First-principles data

With DFT-LDA, we obtain for Al₂Ru [Cmcm] a volume of 13 Å³ per atom. Calculations on ZnVBr₄ [C2/m] with r²SCAN0 (remark: not the ground state) yield a largest spin moment on one atom of 2.721 μB.